C_O with added H near the a-Al<sub>2</sub>O<sub>3</sub>/a-InGa<sub>3</sub>Zn<sub>2</sub>O<sub>8</sub> interface, in the amorphous InGa<sub>3</sub>Zn<sub>2</sub>O<sub>8</sub>, 1.8 Å away from interface 1 | r²SCAN (remark: one site in one model; includes a wider rearrangement of the stack; an unsure charge correction; the passivant doesn't stay bonded at the defect; its depth differs with its charge; not checked against measurements) | E<sub>b</sub>(H) at constant q = +4 (vs. free H atom, E<sub>b</sub> > 0 means bound) 1.73 eV
V_O–H complex near the m-HfO<sub>2</sub>(001)/a-SiO<sub>2</sub> interface, defect depth 0.7 Å from interface 1, host m-HfO<sub>2</sub> | HISS (remark: one site in one model; the defect moves or rebonds away from this site; the passivant doesn't stay bonded at the defect; includes a wider rearrangement of the stack; its depth differs with its charge; not checked against measurements) | binding energy (positive if bound) relative to a free H atom (Fermi level at the VBM of monoclinic HfO2) 6.05 eV | binding energy (positive if bound) relative to a free H atom (Fermi level at mid-gap of monoclinic HfO2) 2.80 eV
W on Zn's site with added H near the interface of amorphous Al2O3 on amorphous InGaZn4O7, 2.7 Å into the amorphous InGaZn4O7 from interface 1 | r²SCAN (remark: one site in one model; not checked against measurements) | E<sub>b</sub>(H) at constant q = +4 (vs. free H atom, E<sub>b</sub> > 0 means bound) 0.79 eV
O dangling bond (backed by one Al and one H) with added H near the interface of amorphous Al2O3 on monolayer WSe2, in the amorphous Al<sub>2</sub>O<sub>3</sub>, 1.9 Å away from interface 2 | HSE06+D3(BJ) (remark: one site in one model; includes a wider rearrangement of the stack; a lower structure may be missing; not checked against measurements) | E<sub>b</sub> (>0 bound, free H atom reference) with E<sub>F</sub> at the VBM of ML WSe<sub>2</sub> 3.92 eV | ΔE<sub>b</sub> (positive if bound) vs. a free H atom, E<sub>F</sub> = (E<sub>VBM</sub> + E<sub>CBM</sub>)/2 of monolayer WSe<sub>2</sub> 3.04 eV | E<sub>bind</sub> (free H atom reference, >0 = bound), E<sub>F</sub> = E<sub>CBM</sub> of single-layer WSe<sub>2</sub> 2.17 eV
Ga vacancy-H complex in the near-interface region of SiO<sub>2</sub> on polar faces of GaN, distance from interface 1 3.3 Å, within GaN, (0001) Ga-face in contact with SiO<sub>2</sub> | HISS (remark: one site in one model; a broken-symmetry spin state; not checked against measurements) | E<sub>b</sub>(H) at constant q = +1 (vs. free H atom, E<sub>b</sub> > 0 means bound) 4.79 eV
near-interface V_O plus H for Al<sub>2</sub>O<sub>3</sub> on As-terminated In<sub>0.5</sub>Ga<sub>0.5</sub>As(001), located 1.0 Å into the amorphous Al<sub>2</sub>O<sub>3</sub> film from interface 1, the upper As-terminated (001) In<sub>0.5</sub>Ga<sub>0.5</sub>As surface | HSE (remark: one site in one model; includes a wider rearrangement of the stack; not checked against measurements) | E<sub>b</sub>(H) at constant q = 0 (vs. free H atom, E<sub>b</sub> > 0 means bound) 0.77 eV | energy cost of removing the bound H as a free atom with the Fermi energy at the valence band edge E<sub>v</sub> of In<sub>0.5</sub>Ga<sub>0.5</sub>As 1.68 eV | BE w.r.t. free H atom (positive = bound, midgap E<sub>F</sub> in In<sub>0.5</sub>Ga<sub>0.5</sub>As) 1.42 eV | binding energy relative to an isolated H atom with the Fermi level at the conduction band minimum of In<sub>0.5</sub>Ga<sub>0.5</sub>As (positive = bound) 1.25 eV
Cu_In with added H near the a-HfO<sub>2</sub>/a-In<sub>2</sub>O<sub>3</sub> interface, in the amorphous In<sub>2</sub>O<sub>3</sub>, 3.2 Å away from interface 1 | HISS (remark: one site in one model; includes a wider rearrangement of the stack; not checked against measurements) | E<sub>b</sub>(H) at constant q = +4 (vs. free H atom, E<sub>b</sub> > 0 means bound) 5.46 eV | detachment energy of hydrogen as a free atom when the Fermi level lies at the valence band edge of amorphous In<sub>2</sub>O<sub>3</sub> 5.46 eV
V_Si–H complex near the interface of Si<sub>3</sub>N<sub>4</sub> on Si(001), d<sub>int</sub> = 3.8 Å (in Si, from interface #1) | r²SCAN (remark: one site in one model; the defect moves or rebonds away from this site; includes a wider rearrangement of the stack; its rebonding leaves an atom further out short of a bond; the passivant doesn't stay bonded at the defect; not checked against measurements) | binding energy E<sub>b</sub> with respect to a free H atom (E<sub>F</sub> at Si mid-gap, E<sub>b</sub> > 0 if bound) 2.60 eV
•N≡Si2Ga dangling bond with an added H, near the interface of Si<sub>3</sub>N<sub>4</sub> on polar-face GaN, interface 1, GaN (0001) (Ga face)/amorphous Si<sub>3</sub>N<sub>4</sub>, d = 1.1 Å into the Si<sub>3</sub>N<sub>4</sub> | HSE (remark: one site in one model; a lower structure may be missing; a form with H as a separate proton is probably lower; not checked against measurements) | E<sub>b</sub>(H) at constant q = 0 (vs. free H atom, E<sub>b</sub> > 0 means bound) 4.19 eV | energy cost of removing the bound H as a free atom with the Fermi energy at the valence band edge E<sub>v</sub> of GaN 2.90 eV
Al on Si's site with added H near the interface of nitrided SiO2 on 4H-SiC(11-20), depth 2.1 Å in 4H-SiC, interface 1 | HSE (remark: one site in one model; its depth differs with its charge; not checked against measurements) | E<sub>b</sub>(H) at constant q = 0 (vs. free H atom, E<sub>b</sub> > 0 means bound) 4.29 eV | energy gained on binding a free H atom with the Fermi level at the top of the 4H-SiC valence band 4.29 eV | H binding energy E<sub>b</sub> (free-atom reference, positive if bound, E<sub>F</sub> at 4H-SiC midgap) 2.99 eV | energy gain on capture of a neutral H atom from vacuum (Fermi level at the 4H-SiC conduction-band minimum, positive if exothermic) 1.43 eV
an N vacancy with added H near the interface of Si3N4 on the polar faces of Al0.25Ga0.75N, 1.4 Å into the amorphous Si3N4 from interface 2, the N face, (000-1), of Al0.25Ga0.75N against Si3N4 | HSE (remark: one site in one model; the passivant doesn't stay bonded at the defect; its depth differs with its charge; not checked against measurements) | energy cost of removing the bound H as a free atom with the Fermi energy at the valence band edge E<sub>v</sub> of Al<sub>0.25</sub>Ga<sub>0.75</sub>N 5.92 eV | BE w.r.t. free H atom (positive = bound, midgap E<sub>F</sub> in Al<sub>0.25</sub>Ga<sub>0.75</sub>N) 4.06 eV
B_Si–H complex near the Si(001)/SiO<sub>2</sub> interface, d<sub>int</sub> = 0.6 Å (in Si, from interface #1) | r²SCAN (remark: one site in one model; not checked against measurements) | E<sub>b</sub>(H) at constant q = +1 (vs. free H atom, E<sub>b</sub> > 0 means bound) 1.89 eV | E<sub>b</sub>(H) at constant q = 0 (vs. free H atom, E<sub>b</sub> > 0 means bound) 3.23 eV | E<sub>b</sub>(H) at constant q = -1 (vs. free H atom, E<sub>b</sub> > 0 means bound) 0.80 eV | binding energy E<sub>b</sub> with respect to a free H atom (E<sub>F</sub> at the Si VBM, E<sub>b</sub> > 0 if bound) 3.23 eV | binding energy E<sub>b</sub> with respect to a free H atom (E<sub>F</sub> at Si mid-gap, E<sub>b</sub> > 0 if bound) 3.23 eV | binding energy E<sub>b</sub> with respect to a free H atom (E<sub>F</sub> at the Si CBM, E<sub>b</sub> > 0 if bound) 2.87 eV